r2SCAN+rVV10 gives a loss peak (mostly the O-H stretch of weakly hydrogen-bonded OH bonded to Si; the lower in wavenumber of 2 such) in the infrared difference spectrum (after less before, reacting groups only, field normal to the surface, 20 cm-1 line width) of the step Ru(chd)(CO)3 → Ru(chd)(CO)2* + CO (chd = 1,3-cyclohexadiene) on hydroxylated α-cristobalite SiO$_{2}$(101) (single silanols, 4.9 OH/nm²) (cell area 1.6 nm²) (remark: not checked against measurements; the product may have lower forms) an infrared intensity lost (per cell, as that of one line of the same height) of 18 km/mol.